crystal	space group	case	functional	specific surface energy [J m-2]
Fe₂CoNi(010) surface	Cm	3.8 Å thin film	DFT (PBE)	2.32
MgCd2S3	Imm2	(010) surface, 18.4 Å film	r2SCAN meta-GGA	0.49